Sn2TeSe6, neutral Sn-on-Se antisite (next to 1 Sn and 2 Te) in a sheet, 27-atom cell, from the pure elements by r2SCAN+D3(BJ) => formation energy 1.07 eV